scalar-relativistic PBE0 run on an isolated pair of neutral P and Nb atoms, lowest electronic state found, relative to the separate atoms (remark: not checked against measurements) finished: pair interaction energy at an interatomic distance of 1.1 Å = 69.79 eV, pair interaction energy at an interatomic distance of 1.2 Å = 44.00 eV, pair interaction energy at an interatomic distance of 1.3 Å = 27.37 eV, pair interaction energy at an interatomic distance of 1.4 Å = 16.57 eV, pair interaction energy at an interatomic distance of 1.5 Å = 9.176 eV, pair interaction energy at an interatomic distance of 1.6 Å = 4.029 eV
transition-state theory on r2SCAN+rVV10 run on a-TiO2 with an OH site density of 4.1 sites/nm², reaction O-H* + HfCl4 → O-HfCl3* + HCl at a full inhibitor layer of 3-hexyne (bound by hexyne + H* → C6H11*; 2.7 per nm²), 1.46 nm² cell, gas at 10 Pa (remark: not checked against measurements; a higher saddle may lie on the way; an unconfirmed saddle; one patch of a glass that a learned potential made; the rate leaves out the wait in a deeper state, so may be far too fast; with estimated vibrations) finished: Arrhenius activation energy of the reaction from the adsorbed state at 250 °C = 0.94 eV, log10(A / s⁻¹) for the reaction from the adsorbed state at 250 °C = 13.1, log10 of the rate constant from the adsorbed state in s⁻¹ at 250 °C = 4.0, log10(k_−1/s⁻¹) for the reverse step at 250 °C = 12.7, log10 of the reactive sticking coefficient at 250 °C = 0.0